RbMnFeS₃ (space group C222₁) was studied in r²SCAN, where its ρ equals 3.49 g cm⁻³, its signed distance to the hull of all other phases (positive above) equals 56 meV/atom and its atomisation energy per atom equals 3.94 eV atom⁻¹.

Ti₂Al₅Si (space group P-4m2) was studied in r²SCAN, where its ρ equals 3.55 g cm⁻³, its signed distance to the hull of all other phases (positive above) equals -4 meV/atom, its atomisation energy per atom equals 4.44 eV atom⁻¹ and its DOS at the Fermi level equals 0.27 per eV per atom.

Within r²SCAN, Mg2MnH7 (space group Imm2) is found to have a ρ of 2.55 g cm⁻³, a signed distance to the hull of all other phases (positive above) of 38 meV/atom and an atomisation energy per atom of 2.48 eV atom⁻¹.

Ca₇LaRu (space group Cmcm) was studied in r²SCAN, where its ρ equals 2.46 g cm⁻³, its signed distance to the hull of all other phases (positive above) equals 2 meV/atom, its atomisation energy per atom equals 2.82 eV atom⁻¹ and its DOS at the Fermi level equals 0.92 per eV per atom.